Simulation summary

HSE predicts that Al on Hf's site near the interface of amorphous HfO2 on amorphous InGaZn4O7 (1.0 Å into the amorphous HfO2 from interface 1, at a site bonded to 5 O) (remark: one site in one model; a metastable level; involves a charge at which the stack's own anions bond to each other; not converged with the cell's size; this method missed its lab check; includes rebonding) has a mass-weighted displacement ΔQ between the charge states (+1/0) of 18.0 amu^½ Å. r²SCAN gives a nearest-neighbor N_O–Ta_Hf pair in monoclinic HfO₂ in P2₁/c (on the O site with 3 Hf neighbours at a mean 2.08 Å, net spin 0 μB at charge +2 and 1 μB at charge +1) (remark: one charge is never the lowest (negative U)) a mass-weighted displacement ΔQ between the charge states (+2/+1) of 6.27 amu^½ Å and a largest displacement of an atom between the charge states (+2/+1) of 0.99 Å. HSE gives a nearest-neighbor C_O–Hᵢ pair in HfZrO₄ in Pc (on the O site with 1 Hf + 2 Zr neighbours at a mean 2.11 Å, net spin 0 μB at charge +1 and 1 μB at charge 0) (remark: one charge is never the lowest (negative U)) a mass-weighted displacement ΔQ between the charge states (+1/0) of 4.64 amu^½ Å and a largest displacement of an atom between the charge states (+1/0) of 0.69 Å. DD-r2SCAN gives the Re_Al defect in 2H-AlN (net spin 0 μB at charge +4 and 1 μB at charge +3) (remark: an unsure charge correction) a mass-weighted displacement ΔQ between the charge states (+4/+3) of 1.20 amu^½ Å and a largest displacement of an atom between the charge states (+4/+3) of 0.07 Å.